Simulation summary

CeH2CP2O6 (space group C2/m) was studied in r²SCAN+U, where its C a-axis RMS displacement at 298 K equals 0.113 Å, its rms displacement u_rms of C along [010] at T = 298 K equals 0.077 Å, its rms vibrational amplitude of carbon in the c direction at 298 K equals 0.090 Å, its P a-axis RMS displacement at 298 K equals 0.091 Å, its rms displacement u_rms of P along [010] at T = 298 K equals 0.072 Å and its rms vibrational amplitude of phosphorus in the c direction at 298 K equals 0.080 Å.

Within r²SCAN, Ho3Mn3Ga2Si (space group P-62m) is found to have an rms vibrational amplitude of silicon in the c direction at 298 K of 0.077 Å and a 298 K rms displacement ⟨u_⊥c²⟩^(1/2) of silicon atoms of 0.098 Å.

Within r²SCAN, Li3SbS3 (space group Pna2_1) is found to have a S a-axis RMS displacement at 298 K of 0.130 Å, an rms displacement u_rms of S along [010] at T = 298 K of 0.114 Å and an rms vibrational amplitude of sulfur in the c direction at 298 K of 0.120 Å.

Within r²SCAN, Bi(BF4)3 (space group P6_3/m) is found to have an rms vibrational amplitude of bismuth in the c direction at 298 K of 0.087 Å, a 298 K rms displacement ⟨u_⊥c²⟩^(1/2) of bismuth atoms of 0.117 Å, an rms vibrational amplitude of boron in the c direction at 298 K of 0.100 Å, a 298 K rms displacement ⟨u_⊥c²⟩^(1/2) of boron atoms of 0.123 Å, an rms vibrational amplitude of fluorine in the c direction at 298 K of 0.163 Å and a 298 K rms displacement ⟨u_⊥c²⟩^(1/2) of fluorine atoms of 0.165 Å.

Sr2PtH6 (space group Cmce) was studied in r²SCAN, where its Sr a-axis RMS displacement at 298 K equals 0.098 Å, its rms displacement u_rms of Sr along [010] at T = 298 K equals 0.094 Å, its rms vibrational amplitude of strontium in the c direction at 298 K equals 0.094 Å, its Pt a-axis RMS displacement at 298 K equals 0.096 Å, its rms displacement u_rms of Pt along [010] at T = 298 K equals 0.111 Å and its rms vibrational amplitude of platinum in the c direction at 298 K equals 0.111 Å.

Within r²SCAN, ZnGe(PO4)2 (space group C2/m) is found to have a Zn a-axis RMS displacement at 298 K of 0.082 Å, an rms displacement u_rms of Zn along [010] at T = 298 K of 0.177 Å, an rms vibrational amplitude of zinc in the c direction at 298 K of 0.108 Å, a Ge a-axis RMS displacement at 298 K of 0.059 Å, an rms displacement u_rms of Ge along [010] at T = 298 K of 0.062 Å and an rms vibrational amplitude of germanium in the c direction at 298 K of 0.065 Å.

Ba2Zn2Ga2Cr7Sn2O22 (space group P-3m1) was studied in r²SCAN+U, where its rms vibrational amplitude of barium in the c direction at 298 K equals 0.096 Å, its 298 K rms displacement ⟨u_⊥c²⟩^(1/2) of barium atoms equals 0.083 Å, its rms vibrational amplitude of zinc in the c direction at 298 K equals 0.074 Å, its 298 K rms displacement ⟨u_⊥c²⟩^(1/2) of zinc atoms equals 0.068 Å, its rms vibrational amplitude of gallium in the c direction at 298 K equals 0.067 Å and its 298 K rms displacement ⟨u_⊥c²⟩^(1/2) of gallium atoms equals 0.060 Å.

Within r²SCAN, ZrSiS (space group P4/nmm) is found to have an rms vibrational amplitude of zirconium in the c direction at 298 K of 0.059 Å, a 298 K rms displacement ⟨u_⊥c²⟩^(1/2) of zirconium atoms of 0.057 Å, an rms vibrational amplitude of silicon in the c direction at 298 K of 0.067 Å, a 298 K rms displacement ⟨u_⊥c²⟩^(1/2) of silicon atoms of 0.065 Å, an rms vibrational amplitude of sulfur in the c direction at 298 K of 0.071 Å and a 298 K rms displacement ⟨u_⊥c²⟩^(1/2) of sulfur atoms of 0.064 Å.